DFT results

Task: estimate the r2SCAN meta-GGA result for ScPt5 in P-62m.
Answer: DOS at the Fermi level 0.89 per eV per atom

Q: What does r2SCAN meta-GGA give for Ga₁₂Pt₆Ca in R3̄m?
A: The DOS at the Fermi level is 0.17 per eV per atom.

Q: What does r2SCAN meta-GGA give for PdRh₂MgC in P4/mmm?
A: The DOS at the Fermi level is 0.16 per eV per atom.

Q: What does r2SCAN meta-GGA give for MgYbGe in Pnma?
A: The DOS at the Fermi level is 0.69 per eV per atom.